Simulation summary

When a B dopant on a Ga site (B_{Ga}) in GaN (neutral defects at 1e20 cm⁻³) is calculated with r2SCAN + T-matrix and Boltzmann transport (remark: this method missed its lab check), the average phonon-defect relaxation rate 1/τ at 1 THz, force-constant change only is 0.018 ns⁻¹, the average phonon-defect relaxation rate 1/τ at 1.5 THz, force-constant change only is 0.096 ns⁻¹, the average phonon-defect relaxation rate 1/τ at 2 THz, force-constant change only is 0.33 ns⁻¹, the average phonon-defect relaxation rate 1/τ at 3 THz, force-constant change only is 2.1 ns⁻¹, the average phonon-defect relaxation rate 1/τ at 4 THz, force-constant change only is 9.9 ns⁻¹ and the average phonon-defect relaxation rate 1/τ at 6 THz, force-constant change only is 39 ns⁻¹.